Ba2Ga7Sn [C222], germanium substituting for gallium (site 3 of 5), 1 in every 21 substituted | PBEsol | ΔE_sub: 0.18 eV
PdAuO2 [P6_3/mmc], copper substituting for gold, 1 in every 8 substituted | HSE06 | density of states within about 0.4 eV of the Fermi energy: 0.425 states/eV per atom